According to PBEsol, HfRuAl₂ (space group F4̄3m) has a formation energy from the elements of -0.49 eV atom⁻¹. At the r2SCAN level, Rb₃LuBrCl₅ (space group P1) shows a largest normal-mode wavenumber at the simulation cell's Brillouin-zone center of 268.0 cm^-1 and an energy of mixing ΔE_mix (reference states: Rb₃LuCl₆ and Rb₃LuBr₆, both in space group R3̄) of -2.376 meV/atom. According to BEEF-vdW, InGa₃N₄ (space group Pmm2) (remark: without LO-TO splitting) has a highest-frequency Γ mode without LO–TO splitting of 643 cm^-1. According to HSE06, RbKAs₂F₈ (space group C2) has a theoretical lowest direct band-gap energy E_dir of 6.410 eV. At the PET-MAD-S 1.6 (machine-learned potential) level, Cd₂Mg₂STe₃ (space group P3m1) shows a bulk modulus K of 40 GPa. According to HSE06, Zr₂V₂SnGe (space group Imma) has a mean atomic volume of 18.1 A^3/atom. According to HSE06, NbOsBi (space group F4̄3m) (remark: without LO-TO splitting) has a highest-frequency Γ mode without LO–TO splitting of 184 cm^-1. According to HSE06, CuInBi (space group P6₃mc) has a density of states N(E) averaged over approximately E_F ± 0.2 eV of 0.355 states/eV per atom.